Simulation summary

Compound; Symmetry; System; Functional; Remark; Result
CaAl2O4 (monocalcium aluminate); #11; substitutional gallium impurity at the calcium site (Ga_{Ca}), 1 of 4 replaced; r2SCAN meta-GGA; -; "net spin magnetization integrated over the cell 1 μ_B; largest atomic spin magnetic moment 0.439 μ_B"
BaRh2F12; #2; substitutional oxygen impurity at the fluorine site (O_{F}) (site 2 of 6), 1 of 24 replaced; r²SCAN+D3(BJ); -; "net spin magnetization integrated over the cell 9 μ_B; largest atomic spin magnetic moment 1.094 μ_B"
Ca3SnF2; Cmcm; neutral Sn vacancy, 24-atom cell; DFT-LDA; doubtful; "net spin magnetization integrated over the cell 0.138 μ_B; largest atomic spin magnetic moment 0.021 μ_B"
MgAgAs-type TiPtGe; -; substitutional chromium impurity at the titanium site (Cr_{Ti}), 25% Cr-doped; r2SCAN meta-GGA; -; "net spin magnetization integrated over the cell 2 μ_B; largest atomic spin magnetic moment 3.169 μ_B"
CdZnGeO4; #8; neutral interstitial fluorine atom (F_{i}), 28 atoms/cell; r²SCAN+rVV10; -; "net spin magnetization integrated over the cell 1 μ_B; largest atomic spin magnetic moment 0.142 μ_B"
Li3NpO4; #69; substitutional calcium impurity at the lithium site (Ca_{Li}) (site 1 of 3), 1 of 12 replaced; r2SCAN meta-GGA; -; "net spin magnetization integrated over the cell 9 μ_B; largest atomic spin magnetic moment 2.117 μ_B"
glaserite-type K3YV2O8; -; substitutional chlorine impurity at the oxygen site (Cl_{O}) (2-fold site), 12.5% Cl-doped; mBEEF; -; "net spin magnetization integrated over the cell 1 μ_B; largest atomic spin magnetic moment 0.986 μ_B"
Cd6STe5; P3m1; Bi substituting for Te (site 1 of 5), 1 in 15; DFT-LDA; doubtful: the moment doesn't fit the electron count, so bands are partly filled on this k-mesh; "net spin magnetization integrated over the cell 0.556 μ_B; largest atomic spin magnetic moment 0.228 μ_B"
Rb2CdZnF6; #225; substitutional indium impurity at the cadmium site (In_{Cd}), 1 of 4 replaced; DFT (PBEsol); doubtful; "net spin magnetization integrated over the cell 0.407 μ_B; largest atomic spin magnetic moment 0.095 μ_B"
TiTaMoRh; #216; substitutional iron impurity at the molybdenum site (Fe_{Mo}), 1 of 8 replaced; DFT (PBEsol); doubtful; "net spin magnetization integrated over the cell 1.374 μ_B; largest atomic spin magnetic moment 1.306 μ_B"
Mg3Nb2O8; C2/m; Cl substituting for O (next to 1 Nb), 1 in 16; TM; doubtful; "net spin magnetization integrated over the cell 0.055 μ_B; largest atomic spin magnetic moment 0.054 μ_B"
Cs2MoF6; #164; substitutional barium impurity at the cesium site (Ba_{Cs}), 1 of 6 replaced; TASK; -; net spin magnetization integrated over the cell 7.009 μ_B
ordered PtS0.75Se1.25; -; substitutional bismuth impurity at the platinum site (Bi_{Pt}) (site 4 of 4) in a sheet, 12.5% Bi-doped; r2SCAN meta-GGA; doubtful; net spin magnetization integrated over the cell 1 μ_B
Rb2PbO3; #62; substitutional gallium impurity at the lead site (Ga_{Pb}), 1 of 4 replaced; r²SCAN+rVV10; -; "net spin magnetization integrated over the cell 1 μ_B; largest atomic spin magnetic moment 0.688 μ_B"
Ba3Ti2MnO9; #164; neutral titanium-on-barium antisite (Ti_{Ba}) (site 1 of 2), 45 atoms/cell; r²SCAN+rVV10; doubtful: the moment doesn't fit the electron count, so bands are partly filled on this k-mesh; "net spin magnetization integrated over the cell 10.78 μ_B; largest atomic spin magnetic moment 2.612 μ_B"
Hf2ZrSn2Se10; #164; neutral selenium vacancy (V_{Se}) (site 4 of 5), 45 atoms/cell; r²SCAN+D3(BJ); doubtful: the moment doesn't fit the electron count, so bands are partly filled on this k-mesh; "net spin magnetization integrated over the cell 1.861 μ_B; largest atomic spin magnetic moment 0.346 μ_B"
Li2TiO3 (lithium metatitanate); #15; neutral lithium-on-titanium antisite (Li_{Ti}), 36 atoms/cell; DFT-LDA; -; "net spin magnetization integrated over the cell 3 μ_B; largest atomic spin magnetic moment 0.361 μ_B"
BeO; P63/m; neutral H interstitial, 36-atom cell; mBEEF; -; "net spin magnetization integrated over the cell 1 μ_B; largest atomic spin magnetic moment 0.392 μ_B"
PoSbBr; #156; substitutional scandium impurity at the polonium site (Sc_{Po}), 1 of 9 replaced; optB88-vdW; -; "net spin magnetization integrated over the cell 0.997 μ_B; largest atomic spin magnetic moment 0.093 μ_B"
zinc-blende aluminum nitride; -; substitutional palladium impurity at the aluminum site (Pd_{Al}), 1 of 27 replaced; PBEsol+U; -; "net spin magnetization integrated over the cell 3 μ_B; largest atomic spin magnetic moment 1.004 μ_B"
LiZn2AlO4; #121; neutral zinc vacancy (V_{Zn}), 40 atoms/cell; DFT (PBEsol); -; "net spin magnetization integrated over the cell 2 μ_B; largest atomic spin magnetic moment 0.274 μ_B"
CsAuZnSe2; #12; neutral cesium vacancy (V_{Cs}), 30 atoms/cell; DFT-LDA; doubtful; "net spin magnetization integrated over the cell 0.001 μ_B; largest atomic spin magnetic moment 0.000 μ_B"
Y2Zr2O7 (yttrium zirconate); #12; substitutional fluorine impurity at the oxygen site (F_{O}) (4-fold site), 1 of 21 replaced; mBJ; -; "net spin magnetization integrated over the cell 1 μ_B; largest atomic spin magnetic moment 0.405 μ_B"
Sr6GeO8; #225; substitutional indium impurity at the strontium site (In_{Sr}), 8.33% In-doped; OFR2; doubtful; "net spin magnetization integrated over the cell 0.111 μ_B; largest atomic spin magnetic moment 0.036 μ_B"
Na4UO5; #87; substitutional niobium impurity at the uranium site (Nb_{U}), 1 of 4 replaced; DFT (PBEsol); -; "net spin magnetization integrated over the cell 0.998 μ_B; largest atomic spin magnetic moment 0.172 μ_B"
BaScV2O8; P-3m1; neutral Sc-on-V antisite, 36-atom cell; HSE06 hybrid DFT; -; "net spin magnetization integrated over the cell 5 μ_B; largest atomic spin magnetic moment 1.353 μ_B"
CaNb2O6; C2/m; neutral Ca vacancy, 36-atom cell; r2SCAN meta-GGA; -; "net spin magnetization integrated over the cell 2 μ_B; largest atomic spin magnetic moment 0.582 μ_B"
Sr3TiO5; #140; substitutional rubidium impurity at the strontium site (Rb_{Sr}) (10-fold site), 1 of 12 replaced; DFT (PBEsol); -; "net spin magnetization integrated over the cell 1 μ_B; largest atomic spin magnetic moment 0.253 μ_B"
YBr3 (yttrium bromide); -; neutral bromine vacancy (V_{Br}) in a sheet, 32 atoms/cell; HSEsol; -; net spin magnetization integrated over the cell 1 μ_B
KAgRuCl6; #149; neutral potassium self-interstitial (K_{i}), 27 atoms/cell; r²SCAN+rVV10; -; "net spin magnetization integrated over the cell 5 μ_B; largest atomic spin magnetic moment 1.142 μ_B"
CsHSe; #160; neutral hydrogen vacancy (V_{H}), 36 atoms/cell; DFT (PBEsol); -; "net spin magnetization integrated over the cell 1 μ_B; largest atomic spin magnetic moment 0.771 μ_B"
Ca2Bi2O7; #74; substitutional germanium impurity at the bismuth site (Ge_{Bi}) (site 2 of 2), 1 of 8 replaced; r²SCAN+rVV10; -; "net spin magnetization integrated over the cell 1 μ_B; largest atomic spin magnetic moment 0.190 μ_B"